Calculated properties

When hole self-trapping in ordered Mg0.2Zn0.8O [P3m1] is calculated with r²SCAN (remark: no self-trapped carrier was found), the trapping energy E_trap is 0.00 eV.
We ran r²SCAN on a self-trapped hole in BaSi2O5 [Pnma] and found that its trapping energy E_trap is 1.07 eV, its level position above the VBM is 2.61 eV, its energy cost of the lattice distortion is 1.54 eV and its activation energy for hopping is 0.32 eV.
When hole self-trapping in MgCdZn2Te4 [I-42m] is calculated with r2SCAN+rVV10 (remark: no self-trapped carrier was found), the trapping energy E_trap is 0.00 eV.
When a self-localized electron in La2Zr2O7 [C2/m] is calculated with r²SCAN, the trapping energy E_trap is 0.09 eV, the energy level below the conduction band minimum is 1.37 eV and the energy cost of the lattice distortion is 1.28 eV.
We ran r²SCAN on a self-trapped hole in ZnBeGe2N4 [I-4] (remark: no self-trapped carrier was found) and found that its trapping energy E_trap is 0.00 eV.
We ran r²SCAN on a self-localized electron in La3AgO6 [P2/m] and found that its trapping energy E_trap is 0.42 eV, its energy level below the conduction band minimum is 1.15 eV, its energy cost of the lattice distortion is 0.73 eV and its activation energy for hopping is 0.24 eV.
We ran r²SCAN on a self-localized electron in ordered Ga0.75Al0.25N [Cm] (remark: no self-trapped carrier was found) and found that its trapping energy E_trap is 0.00 eV.
When hole self-trapping in ordered InAs0.25P0.75 [P-43m] is calculated with r2SCAN+rVV10 (remark: no self-trapped carrier was found), the trapping energy E_trap is 0.00 eV.
We ran r²SCAN on a self-trapped electron in Al2Se3 [Cc] (remark: no self-trapped carrier was found) and found that its trapping energy E_trap is 0.00 eV.
When hole self-trapping in WOBr4 [I4] is calculated with r2SCAN+rVV10, the trapping energy E_trap is 0.31 eV, the level position above the VBM is 1.00 eV and the energy cost of the lattice distortion is 0.69 eV.
When a self-trapped hole in Sr2B5O9(OH)·H2O [P1] is calculated with r²SCAN, the trapping energy E_trap is 1.16 eV, the level position above the VBM is 2.70 eV and the energy cost of the lattice distortion is 1.54 eV.
We ran r²SCAN on hole self-trapping in ordered W0.5Mo0.5O3 [Amm2] and found that its trapping energy E_trap is 0.24 eV, its level position above the VBM is 1.04 eV, its energy cost of the lattice distortion is 0.80 eV and its activation energy for hopping is 0.17 eV.
We ran r²SCAN on hole self-trapping in AlVO4 [P-1] and found that its trapping energy E_trap is 0.53 eV, its level position above the VBM is 1.39 eV, its energy cost of the lattice distortion is 0.86 eV and its activation energy for hopping is 0.26 eV.
We ran r²SCAN on a self-localized electron in La3AgSiS7 [P63] (remark: no self-trapped carrier was found) and found that its trapping energy E_trap is 0.00 eV.
We ran r2SCAN+rVV10 on a self-trapped hole in C10Cl8 [P21/c] (remark: no self-trapped carrier was found) and found that its trapping energy E_trap is 0.00 eV.
When hole self-trapping in Cu3In2GaSe6 [C2] is calculated with r²SCAN (remark: no self-trapped carrier was found), the trapping energy E_trap is 0.00 eV.